Simulation summary

With r²SCAN, we obtain for the recoil ejection of H from the surface of (100)-oriented Si (2×1 reconstruction, starting termination of one H per dimer atom, subsequent HF uptake of 1.7 nm⁻²) (PKA: outermost H with 1 H–Si bond to the surface, direction: outward normal, cell: 1.18 nm², temperature: 0 K) a d(H–Si) for the bond to the surface before the kick of 1.49 Å and a Bader partial charge on the recoil hydrogen atom before it is kicked of -0.59 e.